Computed values

gaseous IBr, name: iodine monobromide by ωB97X-D3(BJ) → q_Hirshfeld(I) 0.06 e, q_Hirshfeld(Br) -0.06 e